Simulation summary

HSE06 on r2SCAN geometries run on amorphous InGaZnO4 of low density (5.24 g/cm³), O atom (bonded to 2 In, 1 Ga and 1 Zn; to 1 In, 1 Ga and 1 Zn without the defect; 3.79 Å from the defect) at an O vacancy (charge +2; the missing O was bonded to 1 In, 1 Ga and 1 Zn; nearest metals Zn at 2.2 Å, Ga at 3.0 Å, Zn at 3.4 Å, In at 3.4 Å and Zn at 3.4 Å) (remark: such values missed their lab check; a learned potential made the glass; the structure isn't a minimum in HSE06; includes a lasting rearrangement of the glass) finished: ¹⁷O quadrupole coupling C_Q (eQV_zz/h) = 3.32 MHz
a collision-limit estimate on ωB97M(2)//PBE0-D3(BJ) run on the gas-phase reaction CoCp(C2Me2)(CO) → CoCp(CO) + butyne, C2Me2: 2-butyne, butyne: 2-butyne (remark: not checked against measurements; far from the other functionals) finished: upper-limit estimate of log10(k_∞ / s⁻¹) at T = 200 °C = -6.6, upper-limit estimate of log10(k_∞ / s⁻¹) at T = 300 °C = -2.1, upper-limit estimate of log10(k_∞ / s⁻¹) at T = 400 °C = 1.1